DFT results

Within RPBE ΔSCF on r2SCAN+rVV10 geometries, a surface Ru atom (bonded to 9 Ru, and to N of the adsorbate; 0.1 Å above the adsorbate-free surface's top heavy atom) beside reacted SiH2(NHtBu)2 (split into C8H21N2Si (on Ru) and H (on Ru)) on clean (0001) surface of ruthenium (coverage 0.63 per nm²) (remark: its lab check passed, but had no case like this; other products may be lower) is found to have a Ru 3d5/2 binding energy (referenced to the Fermi level, calibrated to one measured line) of 279.81 eV and a XPS chemical shift of Ru 3d5/2 from the substrate component of -0.18 eV.